Simulation summary

compound, symmetry, theory, remark, enthalpy of formation [eV/atom], experimental value
Ti3Ru4Sb, #166, GGA-PBEsol, -, -0.61, -
RuS2, #164, rev-vdW-DF2, -, -0.34, RuS2 (Pa-3): formation enthalpy -196.6 kJ/mol (298 K)
Cd4ZnGaN2, #187, r²SCAN+rVV10, -, 0.43, -
IrCu4Ag4, #139, rev-vdW-DF2, doubtful: it includes the strain energy of another functional's geometry, 0.23, -
HfWO4, #129, r²SCAN, -, -2.67, -
B2AsSb, #160, LDA, doubtful: it includes the strain energy of another functional's geometry, 0.25, -
CaMgZn2Se4, #1, MACE-MPA-0 (machine-learned potential), -, -1.05, -
BiSbO4, Cmmm, RPA@r²SCAN, -, -1.36, -
EuPdGe3, I4mm, GGA-PBEsol, -, -0.66, -
TaW3S5Se3, #8, vdW-DF-cx, doubtful: it includes the strain energy of another functional's geometry, -0.91, -
C24H15BiF6O8S8, #2, r²SCAN+D3(BJ), -, -0.46, -
Nb5Pt2, #139, MACE-MPA-0 (machine-learned potential), -, -0.33, -
LiScZrCoCu2Al3, #6, HSE, -, -0.27, -
Na2TaNbO6, #44, r²SCAN+rVV10, doubtful: it includes the strain energy of another functional's geometry, -2.80, -
Pb5HgSeTe5, #156, r²SCAN, -, -0.43, -
Zn4GeSTe4, #107, GGA-PBEsol, -, -0.19, -
Mg3Y3RhCuZn, #190, GAM, doubtful: it includes the strain energy of another functional's geometry, -0.23, -
Rh2Ni7, #69, GGA-PBEsol, -, 0.04, -
Hf4SnS9Se, #156, vdW-DF, doubtful: it includes the strain energy of another functional's geometry, -1.47, -
K2Li4UO6, #164, r²SCAN+D3(BJ)-ATM, -, -2.34, -
TiHgS2, #166, RPA@r²SCAN, -, -1.12, -
ZrNbV2Ge2, #99, r²SCAN, -, -0.64, -
InGaAl4N2P4, #8, GGA-PBEsol, -, -0.55, -
Sc5CuSe6S2, #160, r²SCAN, -, -1.79, -